Calculated properties

| crystal | system | theory | remark | result |
|---|---|---|---|---|
| atomic Ni on the Ni/Si-terminated NiSi(111) surface | 1.16 nm² cell | rev-vdW-DF2 | not checked against measurements; the surface itself rearranges; lies above a mixture of thinner and denser layers in rev-vdW-DF2; may be far too high, as forms that rebuild the surface were set aside | adlayer formation energy per adsorbate at 13.0/nm², with bulk Ni as the reference state -0.06 eV |
| SiF(ads) layer on TiSi2(131) (C54 phase, Si/Ti-term., a < b < c) | 1.11 nm² cell | r2SCAN+rVV10//rev-vdW-DF2 | not checked against measurements | mean energy of formation per adspecies at a surface density of 14.5 nm⁻², relative to HF(g), SiH4(g) and H2(g) -1.20 eV; mean energy of formation per adspecies at a surface density of 16.3 nm⁻², relative to HF(g), SiH4(g) and H2(g) -0.95 eV |
| layer of P adatoms on the (0001) surface of Ru | 1.02 nm² cell | rev-vdW-DF2 | - | E_f per adsorbate at 13.8 nm⁻² (average, referenced to PH3(g) and H2(g)) -1.48 eV; E_f per adsorbate at 15.7 nm⁻² (average, referenced to PH3(g) and H2(g)) -1.26 eV |
| an adlayer of N(CH3)2 on Mo(321) | 1.11 nm² cell | RPBE//rev-vdW-DF2 | - | mean energy of formation per adspecies at a surface density of 6.3 nm⁻², relative to CH4(g), NH3(g) and H2(g) 2.58 eV |
| Al(CH3)* on Ir(111) | 1.03 nm² cell | rev-vdW-DF2 | not checked against measurements | integral formation energy per adsorbate at 1.0 nm⁻², Al(s)/CH4(g)/H2(g) references -1.63 eV; integral formation energy per adsorbate at 2.9 nm⁻², Al(s)/CH4(g)/H2(g) references -1.66 eV; integral formation energy per adsorbate at 3.9 nm⁻², Al(s)/CH4(g)/H2(g) references -1.67 eV; integral formation energy per adsorbate at 5.8 nm⁻², Al(s)/CH4(g)/H2(g) references -1.65 eV; integral formation energy per adsorbate at 6.8 nm⁻², Al(s)/CH4(g)/H2(g) references -1.64 eV; integral formation energy per adsorbate at 8.7 nm⁻², Al(s)/CH4(g)/H2(g) references -1.46 eV |
| SiH* on Rh(111) | 1.01 nm² cell | rev-vdW-DF2 | - | E_f per adsorbate at 15.9 nm⁻² (average, referenced to SiH4(g) and H2(g)) -0.91 eV |
| an adlayer of Cp on Si-terminated hexagonal MoSi2(10-11) | 1.78 nm² cell | r2SCAN+rVV10//rev-vdW-DF2 | not checked against measurements; lies above a mixture of thinner and denser layers in rev-vdW-DF2 | E_f per adsorbate at 1.1 nm⁻² (average, referenced to CH4(g) and H2(g)) 6.11 eV |
| CN* on Co/Si-terminated CoSi2(110) | 1.21 nm² cell | rev-vdW-DF2 | not checked against measurements | mean energy of formation per adspecies at a surface density of 0.8 nm⁻², relative to CH4(g), NH3(g) and H2(g) 2.38 eV; mean energy of formation per adspecies at a surface density of 3.3 nm⁻², relative to CH4(g), NH3(g) and H2(g) 2.46 eV; mean energy of formation per adspecies at a surface density of 4.9 nm⁻², relative to CH4(g), NH3(g) and H2(g) 2.44 eV; mean energy of formation per adspecies at a surface density of 6.6 nm⁻², relative to CH4(g), NH3(g) and H2(g) 2.53 eV; mean energy of formation per adspecies at a surface density of 8.2 nm⁻², relative to CH4(g), NH3(g) and H2(g) 2.64 eV; mean energy of formation per adspecies at a surface density of 9.9 nm⁻², relative to CH4(g), NH3(g) and H2(g) 2.79 eV |